First-principles data

fluorinated monoclinic HfO2(-111), with 18.3 F per nm², F atom (bonded to Xe) of intact adsorbed XeF2, coverage 0.76 per nm²; r²SCAN on r²SCAN+rVV10 geometries (remark: the surface is metastable, as it has a lower form; a bond of the surface opens); ground-state partial charge on F from Bader analysis: -0.53 e
α-cristobalite SiO2(101) with 2.4 OSiMe3 and 2.4 OH per nm², F atom (bonded to Si of the surface) of reacted SF4 (split into CH3F3S (with CH3 from the slab, with no bond to the surface) and F (on Si)), coverage 0.61 per nm²; r²SCAN on r²SCAN+rVV10 geometries (remark: one of several forms of this termination; other products may be lower); ground-state partial charge on F from Bader analysis: -0.86 e; QTAIM charge of F in the presence of the core hole, including the hole's charge: -0.04 e; Bader electrons gained by the adsorbate upon core-hole creation (overestimates the charge transfer): 0.15
bare Si0.5Ge0.5(100), with buckled dimers (p(2×2)), F atom (in F3S; bonded to S; F-S 1.60 Å) of reacted SF6 (split into F3S (on Ge), F (on Ge) and 2 × F (on Si)), coverage 0.82 per nm²; r²SCAN on r²SCAN+rVV10 geometries (remark: one random arrangement of the alloy; other products may be lower); ground-state partial charge on F from Bader analysis: -0.66 e
wurtzite BeO, pair made of a substitutional F impurity at the O site and a substitutional Li impurity at the Be site, charge 0, atom: F with 3 Be at 1.74 to 1.78 Å and 1 Li at 1.85 Å, part of the defect; r2SCAN; ground-state q_Bader(F): -0.93 e
clean GaAs(110), F atom (bonded to C; 3.6 Å above the adsorbate-free surface's top heavy atom; one of 3 alike) of intact adsorbed hexafluoroacetylacetone (enol), coverage 0.74 × 10¹⁴ cm⁻²; r²SCAN on r²SCAN+rVV10 geometries; ground-state partial charge on F from Bader analysis: -0.66 e; QTAIM charge of F in the presence of the core hole, including the hole's charge: 0.07 e; Bader electrons gained by the adsorbate upon core-hole creation (overestimates the charge transfer): 0.17; spread of the F 1s initial-state shifts across like atoms (highest minus lowest): 0.15 eV
fluorite CaF2, pair made of a substitutional La impurity at the Ca site and a native F interstitial, charge 0, atom: F with 3 Ca at 2.38 to 2.42 Å and 1 La at 2.46 Å, 2.5 Å from the defect; r2SCAN; ground-state q_Bader(F): -0.84 e; F Bader charge variation ΔQ with respect to the perfect lattice: 0.01 e
ZrSi2 (Cmcm), F trapped at a vacancy of Si, the lowest of the inequivalent Si sites, F next to 2 Zr and 3 Si; r2SCAN; QTAIM atomic charge q(F): -0.85 e; fluorine atomic volume V from Bader partitioning: 10.7 Å^3
zircon-type HfSiO4, pair made of a substitutional F impurity at the O site and a substitutional N impurity at the O site, charge 0, atom: F with 1 Si at 1.72 Å and 2 Hf at 2.20 to 2.60 Å, part of the defect; r2SCAN; ground-state q_Bader(F): -0.86 e